an isolated pair of neutral P and K atoms (lowest electronic state found, classical scattering by the repulsive part of the potential, by centre-of-mass energy) was studied in scalar-relativistic Hartree-Fock (remark: not checked against measurements), where its momentum-transfer cross section (at 100 eV) equals 3.47 Å², its momentum-transfer cross section (at 300 eV) equals 1.93 Å², its momentum-transfer cross section (at 1000 eV) equals 0.820 Å² and its momentum-transfer cross section (at 3000 eV) equals 0.352 Å².
Within HSE06 on r2SCAN geometries, an O atom (bonded to 1 In and 2 Ga; 3.13 Å from the defect) at an O vacancy (charge 0; the missing O was bonded to 3 In and 1 Zn; nearest metals In at 1.3 Å, In at 2.1 Å, Zn at 2.2 Å, In at 2.9 Å and Ga at 3.0 Å) in amorphous InGaZnO4 (remark: such values missed their lab check; a learned potential made the glass) is found to have a quadrupole coupling C_Q of ¹⁷O of 5.82 MHz.
Within ωB97M-V//ωB97X-D3(BJ), the gas-phase dissociation LaHCl2⁻ → LaHCl⁻ + Cl (remark: not checked against measurements) is found to have a dissociation energy at 0 K of 5.53 eV.
The reaction AsH3(g) → AsH2* + H* (dissociative adsorption) at the two atoms of one dimer (bare Si and bare Si) on clean 2×1-reconstructed Si(001) surface with one Sn atom at the nearest like surface site to which the reaction site is not bonded (cell cross-section 2.36 nm² parallel to the surface) was studied in RPBE//r2SCAN+rVV10 (remark: not checked against measurements; the adsorbed state is at another site), where its adsorption energy before reaction (negative if bound) equals -0.41 eV.